## magnesium zirconium tin oxide Mg2ZrSnO6 [R3]
MACE-MPA-0 (machine-learned potential) results
G_Hill: 84.02 GPa
Hill-averaged Young's modulus: 213.8 GPa
elastic modulus C11: 277.0 GPa
elastic modulus C12: 109.8 GPa
elastic modulus C13: 97.12 GPa
elastic modulus C33: 249.3 GPa

## Al4 As1 N2 Sb1 [Pmm2]
PET-OMAD-S (machine-learned potential) results
G_Hill: 36.53 GPa
Hill-averaged Young's modulus: 95.91 GPa
polycrystalline Poisson's ratio ν (Hill average): 0.313
vL (polycrystal): 5.674 km/s
speed of sound (shear waves, polycrystal): 2.961 km/s
elastic Debye temperature θD: 386.9 K

## Ge4 Hf4 Mo1 Ta1 Zr2 [I4mm]
PET-OMAD-S (machine-learned potential) results
G_Hill: 25.10 GPa
Hill-averaged Young's modulus: 70.80 GPa
elastic modulus C11: 236.4 GPa
elastic modulus C12: 38.83 GPa
elastic modulus C13: 94.81 GPa
elastic modulus C33: 273.3 GPa

## Y3Co3Sn intermetallic [Cmcm]
MACE-MPA-0 (machine-learned potential) results
G_Hill: 35.54 GPa
Hill-averaged Young's modulus: 92.83 GPa
polycrystalline Poisson's ratio ν (Hill average): 0.306
vL (polycrystal): 4.382 km/s
speed of sound (shear waves, polycrystal): 2.317 km/s
elastic Debye temperature θD: 283.4 K

## Nb2VCr [P4/mmm], on the lattice of Nb2VMo
MACE-MPA-0 (machine-learned potential) results
G_Hill: 22.40 GPa
Hill-averaged Young's modulus: 63.48 GPa
elastic modulus C11: 238.6 GPa
elastic modulus C12: 73.18 GPa
elastic modulus C13: 77.20 GPa
elastic modulus C33: 219.4 GPa

## chromium nickel arsenide CrNi6As [P4/mmm]
MACE-MPA-0 (machine-learned potential) results
G_Hill: 73.07 GPa
Hill-averaged Young's modulus: 194.1 GPa
elastic modulus C11: 268.0 GPa
elastic modulus C12: 148.9 GPa
elastic modulus C13: 152.3 GPa
elastic modulus C33: 252.8 GPa

## Ti3IrPdIn3 [P-6]
SevenNet-l3i5 (machine-learned potential) results
G_Hill: 23.48 GPa
Hill-averaged Young's modulus: 65.07 GPa
elastic modulus C11: 136.7 GPa
elastic modulus C12: 91.64 GPa
elastic modulus C13: 75.08 GPa
elastic modulus C33: 109.3 GPa

## yttrium chromium aluminum oxide Y2CrAlO6 [P4/mmm]
DFT-PBEsol results
remark: not the ground state
G_Hill: 119.5 GPa
Hill-averaged Young's modulus: 301.9 GPa
elastic modulus C11: 368.6 GPa
elastic modulus C12: 168.5 GPa
elastic modulus C13: 100.6 GPa
elastic modulus C33: 437.5 GPa

## calcium niobium oxide CaNb2O6 [C2/m]
DFT-PBEsol results
G_Hill: 49.90 GPa
Hill-averaged Young's modulus: 128.4 GPa
polycrystalline Poisson's ratio ν (Hill average): 0.287
vL (polycrystal): 6.193 km/s
speed of sound (shear waves, polycrystal): 3.385 km/s

## lanthanum silver fluoride LaAgF4 [P4/mmm]
PBEsol+U+D3(BJ) results
G_Hill: 26.34 GPa
Hill-averaged Young's modulus: 71.47 GPa
elastic modulus C11: 151.3 GPa
elastic modulus C12: 71.22 GPa
elastic modulus C13: 54.50 GPa

## Cu4Al3Sn3 intermetallic [P3m1]
MACE-MPA-0 (machine-learned potential) results
G_Hill: 26.57 GPa
Hill-averaged Young's modulus: 71.22 GPa
elastic modulus C11: 103.3 GPa
elastic modulus C12: 63.29 GPa
elastic modulus C13: 53.99 GPa
elastic modulus C33: 119.3 GPa

## CaCu intermetallic [P63/mmc]
DFT-PBEsol results
G_Hill: 13.71 GPa
Hill-averaged Young's modulus: 35.90 GPa
elastic modulus C11: 70.32 GPa
elastic modulus C12: 35.77 GPa
elastic modulus C13: 16.43 GPa
elastic modulus C33: 33.36 GPa